Calculated properties

Compound & Space group & Case & Functional & Remark & E$_{surf}$ [J m⁻²] & measured \\
\hline
AgCd$_{2}$AlSe$_{4}$ & I-42m & (001) slab & r²SCAN & - & 0.4 & - \\
tetragonal TlInSe$_{2}$ & - & (110) slab & r2SCAN+rVV10 & may be polar & 0.7 & - \\
TiVB$_{4}$ & P6/mmm & (10-13) slab & r²SCAN & - & 3.1 & - \\
NiRh$_{3}$ & P6$_{3}$/mmc & (0001) slab & r²SCAN & - & 2.1 & - \\
VW$_{7}$Se$_{16}$ & P-6m2 & (0001) slab & r2SCAN+rVV10 & - & 0.2 & - \\
BaTa2O6 & P-31m & (10-11) surface & r²SCAN & - & 0.7 & - \\
Zr$_{3}$Ti$_{2}$Si$_{3}$ & P6$_{3}$/mcm & (10-12) slab & PBEsol & - & 2.3 & - \\
Y$_{2}$N & R-3m & (0001) slab & r2SCAN+rVV10 & - & 1.1 & - \\
Cs$_{2}$SnSe$_{3}$ & C2/m & (010) slab & r2SCAN+rVV10 & - & 0.2 & - \\
Zr$_{6}$Pd$_{7}$Al$_{16}$ & Fm-3m & (111) slab & r2SCAN+rVV10 & - & 1.9 & - \\
chalcopyrite CuAlSe$_{2}$ & - & (101) slab & r2SCAN+rVV10 & - & 0.6 & - \\
Zn$_{17}$FeW$_{18}$N$_{36}$ & C2/m & (20-1) slab & r²SCAN & perhaps lowered by a distortion & 2.3 & - \\
Er2SnTe & I41/amd & (100) surface & r2SCAN+rVV10 & - & 0.8 & - \\
chalcopyrite CuAlS$_{2}$ & - & (110) slab & r2SCAN+rVV10 & - & 0.8 & - \\
SrAl$_{2}$Si$_{2}$ & P-3m1 & (11-20) slab & r²SCAN & - & 0.8 & - \\
Li$_{4}$F$_{3}$ & R-3m & (01-18) slab & r2SCAN+D4 & - & 0.4 & - \\
alpha-Zn$_{3}$V$_{2}$O$_{8}$ & - & (010) slab & r²SCAN & - & 0.8 & - \\
Ti$_{2}$Be$_{2}$Ga & P4/mbm & (310) slab & r²SCAN & - & 2.4 & - \\
KTlGeTe5 & I4/mcm & (110) surface & r2SCAN+rVV10 & - & 0.3 & - \\
SrLaPt & Pnma & (201) slab & r2SCAN+rVV10 & - & 0.8 & - \\
Fe$_{4}$Co & I4/mmm & (112) slab & r²SCAN & - & 2.8 & - \\
NiV$_{9}$O$_{15}$ & P-1 & (211) slab & r²SCAN & - & 1.4 & - \\
alpha-PbO2-type TiO$_{2}$ & - & (111) slab & r²SCAN & - & 1.1 & TiO2 (rutile, P42/mnm): mean surface energy 2.2 J/m² (calorimetry) \\
olivine-type Cd2GeO4 & Pnma & (121) surface & r²SCAN & - & 1.0 & - \\